At the DFT-HSE06 level, In₂WO₆ [P2₁2₁2₁] shows a ΔE_f of -1.8 eV per atom. According to r2SCAN+rVV10, Sr2SiTe2S2 [P21/m] has a ΔE_f of -1.5 eV per atom. According to r2SCAN+rVV10, Bi₃InS₆ [R3m] has a ΔE_f of -0.5 eV per atom. According to HSE06+D3, CuInTeS [I2₁2₁2₁] has a ΔE_f of -0.4 eV per atom. At the r2SCAN+rVV10 level, U₈AlSb₈Te₇ [I4mm] shows a ΔE_f of -0.8 eV per atom. According to DFT-r2SCAN, Hf₂Zr₈ZnSb₅ [I422] has a ΔE_f of -0.7 eV per atom. At the DFT-r2SCAN level, Y₂Zn₃ [Immm] shows a ΔE_f of -0.3 eV per atom. At the DFT-r2SCAN level, W₃₁Mo [Fm3̄m] shows a ΔE_f of 0.0 eV per atom. At the DFT-r2SCAN level, TiPtGa [P6₃/mmc] shows a ΔE_f of -0.9 eV per atom. At the r2SCAN+rVV10 level, Li₆AuIn [R3̄m] shows a ΔE_f of -0.3 eV per atom. According to DFT-r2SCAN, CeRuSn [C2/m] has a ΔE_f of -0.7 eV per atom. According to DFT-r2SCAN, Sc₃Ir [Pnma] has a ΔE_f of -0.7 eV per atom.